Simulation summary

FeCuP2O6 in R3 by DFT (PBEsol) -> ρ 3.269 g/cm^3, average distance from each atom to its closest neighbor 1.627 Å, lattice constant a 5.385 Å, lattice parameter c 16.83 Å, average P-site bond length (6 nearest neighbors) 2.225 Å
cadmium mercury sulfide (CdHg2S3) in Cc by r2SCAN meta-GGA -> effective mass of electrons 0.04 m_0
Nb2CuCS2 in P3m1 by HSE06 hybrid DFT -> D(E) averaged from about 0.2 eV below to about 0.2 eV above E_F 0.196 states/eV per atom, Voigt–Reuss–Hill shear modulus 79.38 GPa, aggregate Young's modulus Y (VRH) 204.6 GPa, stiffness matrix element C11 280.4 GPa, stiffness matrix element C12 85.10 GPa, stiffness matrix element C13 107.0 GPa
C10H12N2O8S2 in P-1, +2% biaxial strain in the (001) plane by DFT-LDA -> theoretical bandgap 3.21 eV